Computed values

With r2SCAN meta-GGA, we obtain for an In atom (bonded to 5 O and 1 H; to 6 O without the defect; 1.94 Å from the defect) at an O vacancy holding two H (charge +2; as one H on metal and a hydroxyl; the missing O was bonded to 1 In and 3 Zn; nearest metals Zn at 1.9 Å, In at 1.9 Å, Zn at 2.0 Å, Zn at 3.1 Å and Zn at 3.2 Å) in amorphous InGaZnO4 of low density (4.75 g/cm³) (remark: not checked against measurements; a learned potential made the glass; without the cell's charged background, about 0.2 eV higher per unit of positive charge; with the core hole its sign may differ) an In 1s binding energy shift in the initial-state approximation, relative to the In mean in the pristine film of 0.67 eV and an initial-state chemical shift of the In 1s XPS binding energy from the same atom's defect-free value of 0.39 eV.